Calculated properties

## two-atom system of uncharged Cr and Bi in free space, pair energy minus the sum of the isolated-atom energies, lowest state found
scalar-relativistic LDA results
remark: not checked against measurements
interaction energy ΔE_int at 0.3 Å: 10968.0 eV
interaction energy ΔE_int at 0.35 Å: 7269.6 eV
interaction energy ΔE_int at 0.4 Å: 4967.5 eV
interaction energy ΔE_int at 0.45 Å: 3518.3 eV
interaction energy ΔE_int at 0.5 Å: 2559.2 eV
interaction energy ΔE_int at 0.6 Å: 1399.1 eV

## two-atom system of uncharged P and Cl in free space, pair energy minus the sum of the isolated-atom energies, lowest state found
scalar-relativistic CCSD(T) results
remark: not checked against measurements
interaction energy ΔE_int at 0.45 Å: 871.7 eV
interaction energy ΔE_int at 0.5 Å: 646.1 eV
interaction energy ΔE_int at 0.6 Å: 380.9 eV
interaction energy ΔE_int at 0.7 Å: 242.9 eV
interaction energy ΔE_int at 0.8 Å: 163.9 eV
interaction energy ΔE_int at 0.9 Å: 111.1 eV

## two-atom system of uncharged Mg and Hf in free space, pair energy minus the sum of the isolated-atom energies, lowest state found
scalar-relativistic Hartree-Fock results
remark: not checked against measurements; lacks spin-orbit coupling, which matters here
interaction energy ΔE_int at 1.5 Å: 17.43 eV
interaction energy ΔE_int at 1.6 Å: 12.78 eV
interaction energy ΔE_int at 1.8 Å: 7.226 eV
interaction energy ΔE_int at 2 Å: 4.162 eV
interaction energy ΔE_int at 2.2 Å: 2.244 eV
interaction energy ΔE_int at 2.4 Å: 1.205 eV

## two-atom system of uncharged V and Cd in free space, pair energy minus the sum of the isolated-atom energies, lowest state found
scalar-relativistic r²SCAN results
remark: not checked against measurements; r2SCAN's free V atom has a configuration that isn't the lowest in CCSD(T)
interaction energy ΔE_int at 1 Å: 138.8 eV
interaction energy ΔE_int at 1.1 Å: 91.92 eV
interaction energy ΔE_int at 1.2 Å: 61.97 eV
interaction energy ΔE_int at 1.3 Å: 41.47 eV
interaction energy ΔE_int at 1.4 Å: 27.76 eV
interaction energy ΔE_int at 1.5 Å: 18.68 eV

## two-atom system of uncharged Ne and P in free space, pair energy minus the sum of the isolated-atom energies, lowest state found
scalar-relativistic CCSD(T) results
remark: not checked against measurements
interaction energy ΔE_int at 0.8 Å: 87.09 eV
interaction energy ΔE_int at 0.9 Å: 52.04 eV
interaction energy ΔE_int at 1 Å: 32.19 eV
interaction energy ΔE_int at 1.1 Å: 20.68 eV
interaction energy ΔE_int at 1.2 Å: 13.83 eV
interaction energy ΔE_int at 1.3 Å: 9.653 eV

## two-atom system of uncharged Mn and Ge in free space, pair energy minus the sum of the isolated-atom energies, lowest state found
scalar-relativistic MP2 results
remark: not checked against measurements; less sure, as one determinant describes the pair poorly
interaction energy ΔE_int at 1.1 Å: 62.65 eV
interaction energy ΔE_int at 1.4 Å: 17.26 eV

## two-atom system of uncharged Mo and Ru in free space, pair energy minus the sum of the isolated-atom energies, lowest state found
scalar-relativistic MP2 results
remark: not checked against measurements
interaction energy ΔE_int at 1 Å: 178.1 eV
interaction energy ΔE_int at 1.2 Å: 59.96 eV
interaction energy ΔE_int at 1.3 Å: 32.41 eV

## two-atom system of uncharged Zr and Tl in free space, pair energy minus the sum of the isolated-atom energies, lowest state found
scalar-relativistic CCSD(T) results
remark: not checked against measurements; lacks spin-orbit coupling, which matters here; less sure, as one determinant describes the pair poorly
interaction energy ΔE_int at 2.2 Å: 1.776 eV
interaction energy ΔE_int at 2.6 Å: -0.847 eV

## an isolated pair of neutral Te and Os atoms, lowest electronic state found, relative to the separate atoms
scalar-relativistic r²SCAN results
remark: not checked against measurements; lacks spin-orbit coupling, which matters here
interaction energy ΔE_int at 1.2 Å: 130.0 eV
interaction energy ΔE_int at 1.3 Å: 84.62 eV
interaction energy ΔE_int at 1.4 Å: 54.08 eV
interaction energy ΔE_int at 1.5 Å: 33.59 eV
interaction energy ΔE_int at 1.6 Å: 20.19 eV
interaction energy ΔE_int at 1.8 Å: 5.708 eV

## two-atom system of uncharged Co and Nb in free space, pair energy minus the sum of the isolated-atom energies, lowest state found
scalar-relativistic PBE0 results
remark: not checked against measurements
interaction energy ΔE_int at 2 Å: -1.339 eV

## an isolated pair of neutral Mg and Rh atoms, lowest electronic state found, relative to the separate atoms
scalar-relativistic PBE0 results
remark: not checked against measurements
interaction energy ΔE_int at 1.1 Å: 56.65 eV
interaction energy ΔE_int at 1.2 Å: 35.74 eV
interaction energy ΔE_int at 1.3 Å: 22.57 eV
interaction energy ΔE_int at 1.4 Å: 14.32 eV
interaction energy ΔE_int at 1.5 Å: 9.110 eV
interaction energy ΔE_int at 1.6 Å: 5.457 eV

## two-atom system of uncharged F and Rb in free space, pair energy minus the sum of the isolated-atom energies, lowest state found
scalar-relativistic r²SCAN results
remark: not checked against measurements
interaction energy ΔE_int at 1 Å: 49.88 eV
interaction energy ΔE_int at 1.1 Å: 30.65 eV
interaction energy ΔE_int at 1.2 Å: 18.99 eV
interaction energy ΔE_int at 1.3 Å: 11.44 eV
interaction energy ΔE_int at 1.4 Å: 6.205 eV
interaction energy ΔE_int at 1.5 Å: 2.450 eV